TiO2 (α-PbO2 prototype, 16 f.u.) with 1 Ga-for-Ti and 1 P-for-Ti substitutions, stress-free, lowest-energy arrangement identified | r2SCAN+rVV10 (remark: this method missed its lab check; the rutile cell can't hold a distortion that may lower it; these methods wrongly put other TiO2 phases below rutile; the α-PbO2-type cell's phonons weren't tested) | total-energy difference (this phase minus rutile) -11.6 meV per formula unit